compound; space group; theory; result; experiment
tetragonal SnAlMg4; P4/mmm; PBEsol; average volume per atom 24.8 A^3/atom; -
monoclinic BiNa3O4; P2/c; PBEsol; E_form -1.45 eV per atom; formation enthalpy = -288 kcal/mol (298 K)